α-cristobalite SiO2(101) with 4.9 single silanols per nm², N atom (in a molecule with no bond to the surface; bonded to 2 H and N; accepting an H bond from O, donating an H bond to O) of intact adsorbed Me2NNH2, coverage 0.61 per nm² | r2SCAN on r2SCAN+rVV10 geometries | ground-state QTAIM charge of N: -0.79 e | net Bader charge of the core-ionized nitrogen atom, core-hole charge included: -0.91 e | Bader electrons gained by the adsorbate upon core-hole creation (overestimates the charge transfer): 0.12
fully NH-covered TiN(111), with NH on the N sites that continue the bulk lattice, surface N atom (bonded to 2 H and 3 Ti; donating 2 H bonds to N; 0.2 Å above the adsorbate-free surface's top heavy atom) beside intact adsorbed CO, coverage 1.08 per nm² | r2SCAN on r2SCAN+rVV10 geometries (remark: an idealized termination; a bond of the surface opens) | ground-state QTAIM charge of N: -1.46 e | net Bader charge of the core-ionized nitrogen atom, core-hole charge included: -1.36 e
β-Si3N4 (P63/m), Si on N's site next to Si on N's site, charge -2, on the N site with 3 Si at 1.73 to 1.74 Å | r²SCAN | Bader partial charge q on one nitrogen atom lying 3.5 Å from the defect center: -2.33 e | N Bader charge averaged over 3 atoms located 3.8 Å from the center of the defect: -2.31 e | Bader partial charge q on one nitrogen atom lying 3.9 Å from the defect center: -2.31 e | N Bader charge averaged over 2 atoms located 4.1 Å from the center of the defect: -2.31 e
wurtzite aluminum nitride, Ca_Al-Si_Al pair, charge 0 | r²SCAN | Bader partial charge q on one nitrogen atom lying 3.4 Å from the defect center: -2.40 e | Bader partial charge q on one nitrogen atom lying 3.6 Å from the defect center: -2.31 e | Bader partial charge q on one aluminum atom lying 4.0 Å from the defect center: 2.40 e | Al Bader charge averaged over 3 atoms located 4.1 Å from the center of the defect: 2.40 e | Bader partial charge q on one aluminum atom lying 4.2 Å from the defect center: 2.40 e | Bader partial charge q on one aluminum atom lying 4.7 Å from the defect center: 2.40 e